| crystal | space group | system | method | result |
|---|---|---|---|---|
| ordered Ta0.25Nb0.75P | #1 | Cm order | PET-OMat-S (machine-learned potential) | total-energy difference E − E(ordered C2) -0.647 meV per atom |
| ordered Mg0.5Zn0.5S0.75Se0.25 | #156 | +1.6% biaxial strain in the (10-10) plane | revPBE+SOC | harmonic average of the effective mass of holes over crystal directions 0.592 m0 |
| In13Co9Sr4 | #187 | - | GGA-PBE | largest on-site spin moment 1.100 μ_B |
| ZrO2 (zirconia) | #137 | - | LAK | average electron effective mass 0.86 m0 |